Simulation summary

Task: estimate the G0W0@ωB97X-D3(BJ)//ωB97X-D3(BJ) result for gaseous GeH3(OH) (name: hydroxygermane).
Answer: binding energy of occupied level 1, counted from the highest, with levels of like energy grouped 11.4 eV, binding energy of occupied level 2, counted from the highest, with levels of like energy grouped 12.2 eV, binding energy of occupied level 3, counted from the highest, with levels of like energy grouped 13.3 eV, binding energy of occupied level 4, counted from the highest, with levels of like energy grouped 13.4 eV, binding energy of occupied level 5, counted from the highest, with levels of like energy grouped 16.2 eV and binding energy of occupied level 6, counted from the highest, with levels of like energy grouped 19.3 eV

Q: What does PBEsol ΔSCF on r2SCAN+rVV10 geometries give for an N atom (in C4H12N2Ti; bonded to 2 C and Ti, and to W of the surface) of the adsorbed product of the step Ti(NMe2)3* → Ti(NMe2)2* + NMe2* (earlier: Ti(NMe2)4 dissociates at its bond to NMe2) on bare W(110) (coverage 0.88 per nm²) (remark: not checked against measurements; the product may have lower forms)?
A: The N 1s binding energy shift with respect to N bound to 2 C and one Ti in gas-phase TDMAT (work function of the adsorbate-free surface added) is 0.57 eV.